Measurements on CuCl (γ, cubic) find a band gap of 3.4 eV (direct, at low temperature). Calculations on wurtzite copper(I) chloride with r2SCAN yield a calculated bandgap energy of 1.18 eV.